With hybrid DFT (HSE06), we obtain for monoclinic GaInAuCa (space group C2/m) (at 3 gigapascals) a N(E) within ~0.2 eV of EF of 0.238 states/eV per atom.
With SG4, we obtain for IrAl7 (space group Cmmm) a N(E) within ~0.2 eV of EF of 0.327 states/eV per atom.
Calculations on ScPdPtZn (space group F-43m) with DFT (PBEsol) yield a N(E) within ~0.2 eV of EF of 0.499 states/eV per atom, an average Fermi velocity of 6.048 10⁵ m/s, an unscreened plasma energy averaged over polarisation directions of 6.075 eV and an orientation-averaged ρλ product of 8.983 10⁻¹⁶ Ω m².
Calculations on trigonal In2Cu3 (space group P-3m1) (lattice fixed to that of Ag3In2) with r2SCAN+SOC yield a N(E) within ~0.2 eV of EF of 0.291 states/eV per atom.
Calculations on SnSi3 (space group P-6m2) (+1% uniaxial strain along [0001], other dimensions held) with DFT (PBEsol) yield a N(E) within ~0.2 eV of EF of 0.124 states/eV per atom, an E(ε) − E(0) of 1.193 meV atom⁻¹ and a stress along the uniaxial loading direction (positive for tension) of 1.611 GPa.
Calculations on orthorhombic ZrTi2C3 (space group Immm) (lattice fixed to that of Ti2VC3) with hybrid DFT (HSE06) yield a N(E) within ~0.2 eV of EF of 0.094 states/eV per atom.
Calculations on hexagonal HfBe5 (space group P6/mmm) with PBEsol+SOC yield a N(E) within ~0.2 eV of EF of 0.252 states/eV per atom.
Calculations on Ti2RuNiAl2 (space group P-6m2) with DFT (LDA) yield a N(E) within ~0.2 eV of EF of 0.755 states/eV per atom.
With TPSS, we obtain for trigonal CrVC (space group P3m1) a N(E) within ~0.2 eV of EF of 0.553 states/eV per atom and an average Fermi velocity of 3.560 10⁵ m/s.
Calculations on hexagonal Ti3Zr3Ge2As (space group P-62m) with r2SCAN-L yield a N(E) within ~0.2 eV of EF of 0.381 states/eV per atom.
With hybrid DFT (HSE06), we obtain for monoclinic Al2Ti5 (space group C2/m) (at 6 gigapascals) a N(E) within ~0.2 eV of EF of 0.567 states/eV per atom.
Calculations on orthorhombic RuMo3 (space group Immm) with DFT (r2SCAN) yield a N(E) within ~0.2 eV of EF of 0.887 states/eV per atom and an average Fermi velocity of 4.478 10⁵ m/s.
With optB86b-vdW, we obtain for tetragonal Sn3AuBa (space group I4mm) a N(E) within ~0.2 eV of EF of 0.292 states/eV per atom.
Calculations on cubic Co3Cr (space group Pm-3m) with DFT (LDA) yield a N(E) within ~0.2 eV of EF of 1.401 states/eV per atom and an average Fermi velocity of 2.205 10⁵ m/s.
With DFT (LDA), we obtain for trigonal PtNbHfS6 (space group P3m1) a N(E) within ~0.2 eV of EF of 0.295 states/eV per atom.
With WC, we obtain for hexagonal ZnPtSr (space group P-6m2) a N(E) within ~0.2 eV of EF of 0.381 states/eV per atom.
With DFT (r2SCAN), we obtain for tetragonal Au3RhHf2 (space group P4mm) a N(E) within ~0.2 eV of EF of 0.413 states/eV per atom.
With hybrid DFT (HSE06), we obtain for NbNi (space group P21/m) a N(E) within ~0.2 eV of EF of 0.743 states/eV per atom and an average Fermi velocity of 4.127 10⁵ m/s.
With rev-vdW-DF2, we obtain for CdO (space group Fm-3m) (-2.25% biaxial strain in the (110) plane, other dimensions held) a N(E) within ~0.2 eV of EF of 0.204 states/eV per atom, an average Fermi velocity of 2.269 10⁵ m/s, an E(ε) − E(0) of 13.31 meV atom⁻¹ and an average in-plane normal stress (+ tensile, − compressive) of -7.484 GPa.
Calculations on Ba2Bi3 (space group Immm) with DFT (PBEsol) yield a N(E) within ~0.2 eV of EF of 0.450 states/eV per atom.
Calculations on monoclinic ZnSn2N (space group C2/m) with hybrid DFT (HSE06) yield a N(E) within ~0.2 eV of EF of 0.244 states/eV per atom and an average Fermi velocity of 9.875 10⁵ m/s.
Calculations on orthorhombic AlLi2BaS4 (space group I222) (lattice fixed to that of BaAg2AlS4) with DFT (r2SCAN) yield a N(E) within ~0.2 eV of EF of 0.987 states/eV per atom.
Calculations on rhombohedral FeCr3Mo2 (space group R-3m) (at 12 gigapascals) with SCAN yield a N(E) within ~0.2 eV of EF of 1.241 states/eV per atom.
With r2SCAN+rVV10, we obtain for NiCuAl2 (space group I-4m2) a N(E) within ~0.2 eV of EF of 0.300 states/eV per atom and an average Fermi velocity of 7.193 10⁵ m/s.
Calculations on rhombohedral TaSrN2 (space group R-3m) (lattice fixed to that of CaTaN2) with DFT (PBEsol) yield a N(E) within ~0.2 eV of EF of 0.317 states/eV per atom and an average Fermi velocity of 6.139 10⁵ m/s.
Calculations on cubic ZnAuLaCa (space group F-43m) with AM05 yield a N(E) within ~0.2 eV of EF of 0.655 states/eV per atom and an average Fermi velocity of 4.263 10⁵ m/s.
Calculations on cubic IrNbHfTi (space group F-43m) with HISS yield a N(E) within ~0.2 eV of EF of 0.904 states/eV per atom and an average Fermi velocity of 4.089 10⁵ m/s.
With BEEF-vdW, we obtain for tetragonal ZrY4 (space group I4/m) a N(E) within ~0.2 eV of EF of 1.407 states/eV per atom.
Calculations on orthorhombic PtZr2Si2 (space group Immm) with HISS yield a N(E) within ~0.2 eV of EF of 0.392 states/eV per atom.
With hybrid DFT (HSE06), we obtain for orthorhombic Li2AuZr (space group Pmm2) a N(E) within ~0.2 eV of EF of 0.434 states/eV per atom and an average Fermi velocity of 4.764 10⁵ m/s.
With DFT (LDA), we obtain for orthorhombic WScB2 (space group Amm2) a N(E) within ~0.2 eV of EF of 0.339 states/eV per atom and an average Fermi velocity of 4.811 10⁵ m/s.
Calculations on Ta3Mo5 (space group Fmmm) with DFT (r2SCAN) yield a N(E) within ~0.2 eV of EF of 0.493 states/eV per atom.